According to r2SCAN, cubic Laves phase HfNi2 has a shear modulus of 94.8 GPa and a Young's modulus of 245 GPa. According to r2SCAN+rVV10, NaPd2AlO6 (space group R3) has a volume of 10.3 Å³/atom. According to PBE, Tl5Hf2F13 (space group C2/m) has a volume of 22.1 Å³/atom. At the r2SCAN+rVV10 level, TlLuS2 (space group R-3m) shows an energy to give off solid S of 1.85 eV per atom and a mass that the first step gives off as S of 3.6 %.